DFT results

1. VSiP [P4/nmm], same cell size and shape as TaSiP: r2SCAN density of states within about 0.2 eV of the Fermi level 0.249 states/eV per atom, shear modulus (Hill average) 83.54 GPa, Young's modulus (Hill average) 192.4 GPa, elastic constant C11 244.3 GPa, elastic constant C12 32.38 GPa, elastic constant C13 12.75 GPa